compound; symmetry; system; functional; ionization energy [eV]
BaO6Ta2; C2/m; (010) face, thickness t = 7.8 Å; DFT (PBEsol); 6.25
Cl6KV; F-43m; (110) face, thickness t = 13.6 Å; DFT (LDA); 7.31